At the HSE06 hybrid DFT level, wurtzite Al0.75Sc0.25N with Gd on 4.17% of the cation sites (stress-free, one quasi-random Al34Sc12Gd2N48 cell, single domain) (remark: the same calculation in r2SCAN+rVV10 missed its lab check) shows a d33 of 15.3 pm/V, a d31 of -5.8 pm/V, a d15 of -2.9 pm/V and an effective thin-film piezoelectric constant d33,f, clamped in plane, along c of 9.17 pm/V.

According to GGA-PBEsol, zinc- and tin-codoped wurtzite AlN, with 25% and 25% of cation sites occupied, respectively (stress-free, one quasi-random Al24Zn12Sn12N48 cell, single domain) (remark: the same calculation in r2SCAN+rVV10 missed its lab check; the gap is narrow, which makes responses unsure) has a d33 of 6.3 pm/V, a d31 of -2.9 pm/V, a d15 of -5.3 pm/V and an effective thin-film piezoelectric constant d33,f, clamped in plane, along c of 4.44 pm/V.

At the r2SCAN+rVV10 level, polar orthorhombic Hf₀.₅Zr₀.₅O₂ (space group Pca2_1) with 3.12% of the cations replaced by Lu and 3.12% by Ta (stress-free, one quasi-random Hf15Zr15LuTaO64 cell, single domain, axis 1 the long one and 3 along the polarization as counted from fluorite) (remark: not checked against measurements) shows a d33 of -2.4 pm/V, a d31 of -2.8 pm/V, a d32 of -2.3 pm/V, a d15 of -2.7 pm/V, a d24 of 7.4 pm/V and an effective thin-film piezoelectric constant d33,f, clamped in plane, along c of -3.94 pm/V.

According to DFT-LDA, polar orthorhombic (space group No. 29, Pca2_1) ZrO₂ containing Mo on 6.25% of cation sites and compensating cation-site vacancies on 3.12% of cation sites (stress-free, one quasi-random Zr29Mo2O64 cell, single domain, axis 1 the long one and 3 along the polarization as counted from fluorite) (remark: not checked against measurements) has a d33 of -3.7 pm/V, a d31 of -2.4 pm/V, a d32 of -2.2 pm/V, a d15 of -2.6 pm/V, a d24 of 8.4 pm/V and an effective thin-film piezoelectric constant d33,f, clamped in plane, along c of -5.29 pm/V.

According to DFT-LDA, wurtzite GaN with Ca on 16.7% of the cation sites and Ge on 16.7% of the cation sites (stress-free, one quasi-random Ga32Ca8Ge8N48 cell, single domain) (remark: the same calculation in r2SCAN+rVV10 missed its lab check) has a d33 of 5.2 pm/V, a d31 of -2.5 pm/V, a d15 of -4.7 pm/V and an effective thin-film piezoelectric constant d33,f, clamped in plane, along c of 3.31 pm/V.

According to r2SCAN meta-GGA, cation–anion codoped Pca2₁ ZrO₂ (V on 12.5% of cation sites, N on 6.25% of anion sites) (stress-free, one quasi-random Zr28V4O60N4 cell, single domain, axis 1 the long one and 3 along the polarization as counted from fluorite) (remark: not checked against measurements; the polar phase is strongly distorted; a more distorted form of the stress-free polar phase is lower) has a d33 of -2.7 pm/V, a d31 of -7.2 pm/V, a d32 of -0.3 pm/V, a d15 of -8.4 pm/V, a d24 of 12.2 pm/V and an effective thin-film piezoelectric constant d33,f, clamped in plane, along c of -4.31 pm/V.

According to r2SCAN meta-GGA, polar o-phase Hf₀.₅Zr₀.₅O₂ (Pca2_1) doped with Sc on 6.25% of cation sites, with 1.56% of the O sites vacant for charge compensation and a further 1.56% vacant uncompensated (stress-free, one quasi-random Hf15Zr15Sc2O62 cell, single domain, axis 1 the long one and 3 along the polarization as counted from fluorite) (remark: not checked against measurements) has a d33 of -2.0 pm/V, a d31 of -3.2 pm/V, a d32 of -2.1 pm/V, a d15 of -3.3 pm/V, a d24 of 7.2 pm/V and an effective thin-film piezoelectric constant d33,f, clamped in plane, along c of -3.56 pm/V.

At the HSE06 hybrid DFT level, polar orthorhombic (Pca21) ZrO2 with Ca on 3.12% of the cation sites and Ta on 6.25% of the cation sites (stress-free, one quasi-random Zr29Ta2CaO64 cell, single domain, axis 1 the long one and 3 along the polarization as counted from fluorite) (remark: not checked against measurements) shows a d33 of -1.5 pm/V, a d31 of -5.1 pm/V, a d32 of -2.4 pm/V, a d15 of -4.0 pm/V, a d24 of 7.7 pm/V and an effective thin-film piezoelectric constant d33,f, clamped in plane, along c of -3.58 pm/V.

At the HSE06 hybrid DFT level, polar orthorhombic (Pca21) ZrO2 with Yb on 12.5% of the cation sites and compensating vacancies on 3.12% of the O sites (stress-free, one quasi-random Zr28Yb4O62 cell, single domain, axis 1 the long one and 3 along the polarization as counted from fluorite) (remark: not checked against measurements; the polar phase is strongly distorted; uncertain, as one strain is very soft; functionals disagree widely) shows a d33 of 0.4 pm/V.

At the HSE06 hybrid DFT level, boron-doped wurtzite AlN (6.25% of cation sites) (stress-free, one quasi-random Al45B3N48 cell, single domain) (remark: the same calculation in r2SCAN+rVV10 missed its lab check) shows a d33 of 4.9 pm/V, a d31 of -2.0 pm/V, a d15 of -2.2 pm/V and an effective thin-film piezoelectric constant d33,f, clamped in plane, along c of 3.73 pm/V.

At the DFT-LDA level, calcium- and vanadium-codoped wurtzite AlN, with 4.17% and 2.08% of cation sites occupied, respectively (stress-free, one quasi-random Al45Ca2VN48 cell, single domain) (remark: the same calculation in r2SCAN+rVV10 missed its lab check) shows a d33 of 7.2 pm/V, a d31 of -3.0 pm/V, a d15 of -3.4 pm/V and an effective thin-film piezoelectric constant d33,f, clamped in plane, along c of 5.13 pm/V.

At the r2SCAN meta-GGA level, Sc-doped wurtzite AlN (33.3% of cations replaced), dopants in full columns along [0001] (stress-free, Al32Sc16N48 cell, single domain) shows a d33 of 17.1 pm/V, a d31 of -6.3 pm/V, a d15 of -2.4 pm/V and an effective thin-film piezoelectric constant d33,f, clamped in plane, along c of 10.04 pm/V.